Calculated properties

compound & system & method & remark & result \\
\hline
hydroxylated ($\bar{1}$11) surface of monoclinic HfO$_{2}$ with 2.3 terminal and 2.3 bridging OH groups per nm² & surface O atom (bonded to 2 Hf, and to Hf of the adsorbate; 0.6 Å below the adsorbate-free surface's top heavy atom) beside the adsorbed product of the step O-H* + HfBr4 → O-HfBr3* + HBr, coverage 0.76 per nm² & r²SCAN on r²SCAN+rVV10 geometries & the product may have lower forms & Bader charge of O (ground state) -1.27 e; Bader charge of O (with the core hole, counting its charge) -0.78 e \\
amorphous InGaZnO4 with 6.9 OH per nm² & surface Ga atom (bonded to 3 O, and to Cl of the adsorbate; 1.1 Å below the adsorbate-free surface's top heavy atom) beside reacted SiH2Cl2 (split into ClH2Si (on O) and Cl (on Ga)), coverage 0.86 per nm² & HSE06 ΔSCF on r²SCAN+rVV10 geometries & its lab check passed, but had no case like this; one small patch, and a learned potential made the glass; the surface is metastable, as it has a lower form; other products may be lower & core-level Ga 2p3/2 binding-energy shift (relative to the substrate's own line) 0.71 eV \\
α-cristobalite SiO$_{2}$ (101) with silanol number α$_{OH}$ = 4.9 nm⁻² (single silanols) & surface O atom (bonded to Si, and to Ga of the adsorbate; 0.3 Å below the adsorbate-free surface's top heavy atom) beside the adsorbed product of the step Ga-O-H* + Hf(NMe2)4 → Ga-O-Hf(NMe2)3* + HNMe2 (earlier: GaMe3 binds at O-H and loses Me as CH4, then H2O replaces the grafted group's Me with OH, releasing CH4 (twice)), coverage 0.61 per nm² & HSE06 ΔSCF on r²SCAN+rVV10 geometries & its lab check passed, but had no case like this; the product may have lower forms & core-level O 1s binding energy (from the vacuum level of the adsorbate-free surface, calibrated to one measured line) 536.86 eV; core-level O 1s binding-energy shift (relative to the substrate's own line) -1.09 eV \\
5-atom Sb cluster adsorbed on Si(111) whose top Si atoms each carry one CH$_{3}$ & unreacted with the surface & rev-vdW-DF2 & the same calculation in r2SCAN+rVV10 missed its lab check & energy of the heaped or upright form less the flat-lying form -0.67 eV \\
O_Ru defect 4.2 Å beneath the CsCl-type RuSi(110) surface with mixed Ru/Si termination & O relaxes off the site & RPBE on rescaled rev-vdW-DF2 geometries & the same calculation in rev-vdW-DF2 missed its lab check on pure metals & substitution energy (O taken from gaseous H2O minus H2, Ru returned to solid Ru) 4.04 eV \\
bare Ru(0001) slab & Si atom (in C2H6Si; bonded to 2 C, and to 3 Ru of the surface) of the adsorbed product of the step SiMe3* → SiMe2* + Me* (earlier: SiMe3(NMe2) dissociates at its bond to NMe2), coverage 0.99 per nm² & r²SCAN on r²SCAN+rVV10 geometries & the product may have lower forms & Bader charge of Si (ground state) 1.69 e; Bader charge of Si (with the core hole, counting its charge) 0.66 e; adsorbate's gain of Bader electrons with the core hole (which overstates the charge transfer) 1.47 \\